{"compound": "protonolysis channel of the gas-phase HfF4 + (CH3)3CNH2 reaction leading to Hf((CH3)3CNH)F3 + HF", "method": "ωB97X-D3(BJ)", "reaction entropy at 298 K and 1 bar [J/(mol K)]": -16.3, "zero-point contribution to the reaction enthalpy [kJ/mol]": -9.2}
{"compound": "gas-phase ligand exchange Ni(EtCp)2 + AlCl3 → Ni(EtCp)Cl + Al(EtCp)Cl2", "method": "ωB97X-D3(BJ)", "reaction entropy at 298 K and 1 bar [J/(mol K)]": 25.8, "zero-point contribution to the reaction enthalpy [kJ/mol]": 2.2}
{"compound": "gas-phase ligand-exchange reaction MoF5 + BCl3 → MoClF4 + BCl2F", "method": "ωB97X-D3(BJ)", "reaction entropy at 298 K and 1 bar [J/(mol K)]": 2.2, "zero-point contribution to the reaction enthalpy [kJ/mol]": 2.9}
{"compound": "the gas-phase protolysis In(CH3)3 + HBr → In(CH3)2Br + CH4", "method": "ωB97X-D3(BJ)", "reaction entropy at 298 K and 1 bar [J/(mol K)]": -18.0, "zero-point contribution to the reaction enthalpy [kJ/mol]": 13.3}
{"compound": "protolytic elimination of CH4 from B(CH3)2(OCH3) + CH3OH to form B(CH3)(OCH3)2 in the gas phase", "method": "ωB97X-D3(BJ)", "reaction entropy at 298 K and 1 bar [J/(mol K)]": -30.8, "zero-point contribution to the reaction enthalpy [kJ/mol]": 0.3}
{"compound": "the gas-phase ligand exchange TiF4 + SnCl4 → TiClF3 + SnCl3F", "method": "ωB97X-D3(BJ)", "reaction entropy at 298 K and 1 bar [J/(mol K)]": 24.7, "zero-point contribution to the reaction enthalpy [kJ/mol]": -0.2}
{"compound": "gas-phase protolysis Mo((CH3)3CN)2Cl2 + HCOOH → Mo((CH3)3CN)2(HCOO)Cl + HCl", "method": "ωB97X-D3(BJ)", "reaction entropy at 298 K and 1 bar [J/(mol K)]": -25.3, "zero-point contribution to the reaction enthalpy [kJ/mol]": -11.1}
{"compound": "the gas-phase abstraction Rh(Me-amd)(CO)2 + Cl → Rh(CH3NC(CH2)NCH3)(CO)2 + HCl", "system": "Me-amd: N,N'-dimethylacetamidinate", "method": "ωB97X-D3(BJ)", "reaction entropy at 298 K and 1 bar [J/(mol K)]": 19.7, "zero-point contribution to the reaction enthalpy [kJ/mol]": -17.8}